When Pb4SeTe3 (Cmmm) is calculated with SevenNet-0 (machine-learned potential), the volume is 34.1 Å³/atom.

We ran DFT (PBEsol) on CrRh3 (P-6m2) and found that its energy of formation is -0.07 eV/atom.

When a neutral silicon monovacancy (VSi) (site 5 of 9) in WCo4NiSi9 (R3m) (45-atom cell, μ_i = μ_i(pure element)) is calculated with AM05 (remark: doubtful: it includes the strain energy of another functional's geometry), the defect formation energy is 2.93 eV.

We ran r2SCAN meta-GGA on a La4CoTe2(100) slab (I4/mmm) (film thickness 4.8 Å) and found that its mean distance to the nearest neighbour is 2.832 Å, its distance between the film's outermost nuclei is 3.482 Å and its shortest distance between two atoms is 2.497 Å.